We ran r²SCAN on CaAl₂O₄ (Fd-3m) and found that its crystal density is 3.49 g/cm3 and its cohesive energy is 6.13 eV per atom. As measured, CaAl2O4 (P21/c) has a density of 2.98 g/cm³ (printed as relative density).

When ReB₂ (P6/mmm) is calculated with r²SCAN, the crystal density is 13.32 g/cm3, the cohesive energy is 6.41 eV per atom and the total density of states (TDOS) at EF is 0.31 per eV per atom. Experimentally, ReB2 (P63/mmc) has a density of 12.7 g/cm³.